Simulation summary

DFT (r2SCAN) predicts that the (C_O + Mg_Hf) complex in polar orthorhombic hafnium(IV) oxide (space group Pca21) (global-minimum configuration found for each charge state) (remark: not checked against measurements) has a min eig(Pij), elastic dipole tensor, q = +4, EF − E_VBM = 0 (positive for expansion) of -2.4 eV, an elastic dipole P_mid (intermediate eigenvalue, positive for outward expansion of the crystal), charge +4, EF = VBM of 8.6 eV and a highest elastic dipole principal value for the defect with charge +4, Fermi level at the top of the valence band (expansion positive) of 20.4 eV.